Formula & System & Method & Remark & Result \\
\hline
bare Mo(110) surface & ordered monolayer of the sulfonic acid C10H5F17O3S (R-SO3H → RSO3* + ½ H2, R = 1H,1H,2H,2H-perfluorodecyl), 3.58 × 10¹⁴ molecules/cm², 1 per cell & optB88-vdW on rev-vdW-DF2 geometries & not checked against measurements & SAM formation energy per molecule vs the unfunctionalized surface and gas-phase precursor (negative if exothermic) -3.74 eV \\
clean rutile GeO$_{2}$(110) & ordered monolayer of the phosphonic acid C6H7O3P (R-PO(OH)2 → RPO3H* + H*, R = phenyl, H* on a surface anion), 2.8 × 10¹⁴ molecules/cm², 1 per cell & rev-vdW-DF2 & not checked against measurements; sensitive to the slab's thickness & SAM formation energy per molecule vs the unfunctionalized surface and gas-phase precursor (negative if exothermic) -3.25 eV; area-normalised energy of reaction between the uncoated substrate and the vapour (negative when exothermic) -9.1 eV/nm² \\
clean rutile SnO$_{2}$(110) & ordered monolayer of the thiol C6H6S (R-SH → RS* + H*, R = phenyl, H* on a surface anion), 3.11 × 10¹⁴ molecules/cm², 2 per cell & optB88-vdW on rev-vdW-DF2 geometries & not checked against measurements; sensitive to the slab's thickness & SAM formation energy per molecule vs the unfunctionalized surface and gas-phase precursor (negative if exothermic) -2.19 eV \\
wurtzite ZnO, clean (10-10) surface & ordered monolayer of the phosphonic acid C11H26NO3P (R-PO(OH)2 → RPO3H* + H*, R = 11-aminoundecyl, H* on a surface anion), 2.39 × 10¹⁴ molecules/cm², 2 per cell & rev-vdW-DF2 & not checked against measurements; protons moved, so the layer isn't quite the equation's product & SAM formation energy per molecule vs the unfunctionalized surface and gas-phase precursor (negative if exothermic) -4.06 eV; area-normalised energy of reaction between the uncoated substrate and the vapour (negative when exothermic) -9.7 eV/nm² \\
bare Ag(111) surface & ordered monolayer of the sulfonic acid C8H18O3S (R-SO3H → RSO3* + ½ H2, R = octyl), 3.47 × 10¹⁴ molecules/cm², 1 per cell & optB88-vdW on rev-vdW-DF2 geometries & not checked against measurements & SAM formation energy per molecule vs the unfunctionalized surface and gas-phase precursor (negative if exothermic) -1.72 eV \\
bare Al(111) surface & ordered monolayer of the phosphonic acid C6H6F9O3P (R-PO(OH)2 → RPO3H* + ½ H2, R = 1H,1H,2H,2H-perfluorohexyl), 2.42 × 10¹⁴ molecules/cm², 1 per cell & r²SCAN+rVV10 on rev-vdW-DF2 geometries & not checked against measurements; a thicker slab binds a little more weakly & SAM formation energy per molecule vs the unfunctionalized surface and gas-phase precursor (negative if exothermic) -2.88 eV \\
bare Ni(111) surface & ordered monolayer of the carboxylic acid C9H18O2 (R-COOH → RCOO* + ½ H2, R = octyl), 3.85 × 10¹⁴ molecules/cm², 1 per cell & r²SCAN+rVV10 on rev-vdW-DF2 geometries & not checked against measurements & SAM formation energy per molecule vs the unfunctionalized surface and gas-phase precursor (negative if exothermic) -1.78 eV; work function of the surface without the monolayer 5.03 eV \\
pristine m-ZrO$_{2}$(001) & ordered monolayer of the thiol C6H6S (R-SH → RS* + H*, R = phenyl, H* on a surface anion), 3.73 × 10¹⁴ molecules/cm², 1 per cell & BEEF-vdW on rev-vdW-DF2 geometries & not checked against measurements; the surface may rebuild to a lower form & SAM formation energy per molecule vs the unfunctionalized surface and gas-phase precursor (negative if exothermic) -0.93 eV \\
bare RuAl(110) & ordered monolayer of the phosphonic acid C6H7O3P (R-PO(OH)2 → RPO3* + H2, R = phenyl), 3.19 molecules per nm², 2 per cell & BEEF-vdW on rev-vdW-DF2 geometries & not checked against measurements; r2SCAN+rVV10's magnetism here may be an artefact; the molecules pull a cation off the surface, and may etch it & SAM formation energy per molecule vs the unfunctionalized surface and gas-phase precursor (negative if exothermic) -2.41 eV \\
clean (110) facet of NiAl & ordered monolayer of the thiol C6H5F9S (R-SH → RS* + ½ H2, R = 1H,1H,2H,2H-perfluorohexyl), 3.46 × 10¹⁴ molecules/cm², 2 per cell & r²SCAN+rVV10 on rev-vdW-DF2 geometries & not checked against measurements & SAM formation energy per molecule vs the unfunctionalized surface and gas-phase precursor (negative if exothermic) -1.79 eV; work function of the surface without the monolayer 4.88 eV \\
clean (10-10) facet of GaN & ordered monolayer of the carboxylic acid C3H6O2 (R-COOH → RCOO* + H*, R = ethyl, H* on a surface anion), 4.06 × 10¹⁴ molecules/cm², 2 per cell & r²SCAN+rVV10 on rev-vdW-DF2 geometries & not checked against measurements & SAM formation energy per molecule vs the unfunctionalized surface and gas-phase precursor (negative if exothermic) -3.49 eV \\
clean (100) facet of MgO & ordered monolayer of the carboxylic acid C11H5F17O2 (R-COOH → RCOO* + H*, R = 1H,1H,2H,2H-perfluorodecyl, H* on a surface anion), 2.84 × 10¹⁴ molecules/cm², 1 per cell & BEEF-vdW on rev-vdW-DF2 geometries & not checked against measurements & SAM formation energy per molecule vs the unfunctionalized surface and gas-phase precursor (negative if exothermic) -2.05 eV \\
m-HfO$_{2}$(-111) (hydroxylated, terminal OH 2.3/nm², bridging OH 2.3/nm²) & ordered monolayer of the aminosilane C8H21NSi (O-H* + R-SiMe2(NMe2) → O-SiMe2R* + HNMe2, R = butyl), 2.29 × 10¹⁴ molecules/cm², 1 per cell & BEEF-vdW on rev-vdW-DF2 geometries & not checked against measurements & SAM formation energy per molecule vs the unfunctionalized surface and gas-phase precursor (negative if exothermic) -1.15 eV \\
4H-SiC(0001), with one OH on each top Si atom & ordered monolayer of the aminosilane C11H19NSi (O-H* + R-SiMe2(NMe2) → O-SiMe2R* + HNMe2, R = benzyl), 2.04 molecules per nm², 1 per cell & optB88-vdW on rev-vdW-DF2 geometries & not checked against measurements; on the hexagonally stacked one of this polytype's two terraces & SAM formation energy per molecule vs the unfunctionalized surface and gas-phase precursor (negative if exothermic) -0.79 eV \\
bare Ta(110) surface & ordered monolayer of the carboxylic acid C13H26O2 (R-COOH → RCOO* + ½ H2, R = dodecyl), 5.21 × 10¹⁴ molecules/cm², 2 per cell & BEEF-vdW on rev-vdW-DF2 geometries & not checked against measurements; a carboxylate has bent over, and binds through its carbon too & SAM formation energy per molecule vs the unfunctionalized surface and gas-phase precursor (negative if exothermic) -3.45 eV \\
clean anatase TiO$_{2}$(101) surface & ordered monolayer of the thiol C7H8S (R-SH → RS* + H*, R = benzyl, H* on a surface anion), 2.58 × 10¹⁴ molecules/cm², 1 per cell & rev-vdW-DF2 & not checked against measurements; protons moved, so the layer isn't quite the equation's product & SAM formation energy per molecule vs the unfunctionalized surface and gas-phase precursor (negative if exothermic) -1.18 eV; area-normalised energy of reaction between the uncoated substrate and the vapour (negative when exothermic) -3.1 eV/nm² \\
bare Au(111) surface & ordered monolayer of the amine C4H11N (R-NH2 → RNH2*, R = butyl), 3.92 × 10¹⁴ molecules/cm², 2 per cell & rev-vdW-DF2 & not checked against measurements; without the herringbone reconstruction; not every molecule is bonded to the surface & SAM formation energy per molecule vs the unfunctionalized surface and gas-phase precursor (negative if exothermic) -0.92 eV; area-normalised energy of reaction between the uncoated substrate and the vapour (negative when exothermic) -3.6 eV/nm² \\
bare Ti(0001) surface & ordered monolayer of the carboxylic acid C13H26O2 (R-COOH → RCOO* + ½ H2, R = dodecyl), 5.39 × 10¹⁴ molecules/cm², 2 per cell & optB88-vdW on rev-vdW-DF2 geometries & not checked against measurements; r2SCAN+rVV10's magnetism here may be an artefact; a carboxylate has bent over, and binds through its carbon too; without spin, though the layer may be magnetic & SAM formation energy per molecule vs the unfunctionalized surface and gas-phase precursor (negative if exothermic) -6.00 eV \\
bare Ru(0001) surface & ordered monolayer of C6H6O (R-OH → RO* + ½ H2, R = phenyl), 3.17 × 10¹⁴ molecules/cm², 1 per cell & rev-vdW-DF2 & not checked against measurements; a ring has leant over, and binds through its carbons & SAM formation energy per molecule vs the unfunctionalized surface and gas-phase precursor (negative if exothermic) -1.26 eV; area-normalised energy of reaction between the uncoated substrate and the vapour (negative when exothermic) -4.0 eV/nm² \\
bare AlN(10-10) & ordered monolayer of the thiol C12H23F3S (R-SH → RS* + H*, R = 12,12,12-trifluorododecyl, H* on a surface anion), 2.59 molecules per nm², 2 per cell & r²SCAN+rVV10 on rev-vdW-DF2 geometries & not checked against measurements & SAM formation energy per molecule vs the unfunctionalized surface and gas-phase precursor (negative if exothermic) -4.12 eV \\
clean (100) facet of ZrN & ordered monolayer of the thiol C12H26S (R-SH → RS* + ½ H2, R = dodecyl), 4.77 × 10¹⁴ molecules/cm², 1 per cell & rev-vdW-DF2 & not checked against measurements & SAM formation energy per molecule vs the unfunctionalized surface and gas-phase precursor (negative if exothermic) -2.78 eV; area-normalised energy of reaction between the uncoated substrate and the vapour (negative when exothermic) -13.3 eV/nm²; work function of the surface without the monolayer 2.73 eV \\
bare tetragonal SrTiO3(001), SrO-ended & ordered monolayer of the thiol C18H38S (R-SH → RS* + H*, R = octadecyl, H* on a surface anion), 4.95 × 10¹⁴ molecules/cm², 3 per cell & optB88-vdW on rev-vdW-DF2 geometries & not checked against measurements; protons moved, so the layer isn't quite the equation's product & SAM formation energy per molecule vs the unfunctionalized surface and gas-phase precursor (negative if exothermic) -3.28 eV \\
bare Rh(111) surface & ordered monolayer of the alkyne C14H26 (R-C≡CH → RCC* + ½ H2, R = dodecyl), 4.02 × 10¹⁴ molecules/cm², 1 per cell & BEEF-vdW on rev-vdW-DF2 geometries & not checked against measurements & SAM formation energy per molecule vs the unfunctionalized surface and gas-phase precursor (negative if exothermic) -2.23 eV; work function of the surface without the monolayer 5.36 eV \\
clean (100) facet of TiN & ordered monolayer of the carboxylic acid C7HF5O2 (R-COOH → RCOO* + ½ H2, R = pentafluorophenyl), 2.8 × 10¹⁴ molecules/cm², 1 per cell & optB88-vdW on rev-vdW-DF2 geometries & not checked against measurements & SAM formation energy per molecule vs the unfunctionalized surface and gas-phase precursor (negative if exothermic) -2.95 eV \\